{"formula": "Cr/Ir(100) (single adatom)", "xc": "r2SCAN+rVV10", "remark": "functionals disagree on its spin", "shortest distance to an Ir atom at the transition state of the lowest-barrier hop [Å]": 2.47, "perpendicular height at the transition state for the most favourable hop, referenced to the clean surface's highest atom [Å]": 2.05, "Bader charge at the saddle point for the most favorable hop [e]": 0.80, "absolute value of the Hirshfeld-projected spin moment on the adatom, easiest-hop TS [μB]": 4.10}